Rh2As (Fm-3m); r²SCAN; intrinsic resistivity at 300 K: 4.5 μΩ cm
tetragonal Mo5Si3 (I4/mcm); r²SCAN; intrinsic resistivity at 300 K: 44.0 μΩ cm [experimental value: resistivity 45.9 μΩ cm (tetragonal T1)]
YCuSn (P63mc); r²SCAN; intrinsic resistivity at 300 K: 25.2 μΩ cm
Rb$_{2}$Au$_{3}$ (Immm, #71); r²SCAN; intrinsic resistivity at 300 K: 18.2 μΩ cm
K$_{8}$LiTe (P3m1, #156); r²SCAN; intrinsic resistivity at 300 K: 7.3 μΩ cm
Sc3P2S (P-3m1); r²SCAN; intrinsic resistivity at 300 K: 15.3 μΩ cm
Ti2B2C (R-3m); GGA-PBEsol; intrinsic resistivity at 300 K: 6.1 μΩ cm
Na$_{5}$Ca$_{2}$LaN$_{2}$ (R$\bar{3}$m, #166); GGA-PBEsol; intrinsic resistivity at 300 K: 9.8 μΩ cm
Ni$_{3}$Be$_{4}$Si$_{2}$ (R3m, #160); r²SCAN; intrinsic resistivity at 300 K: 9.9 μΩ cm
Y$_{3}$SiSe$_{2}$ (Immm, #71); GGA-PBEsol; intrinsic resistivity at 300 K: 19.4 μΩ cm
Ti4B2C2O (P63/mmc); r²SCAN; intrinsic resistivity at 300 K: 32.4 μΩ cm
CaMg$_{2}$ (Fd$\bar{3}$m, #227); r²SCAN; intrinsic resistivity at 300 K: 9.3 μΩ cm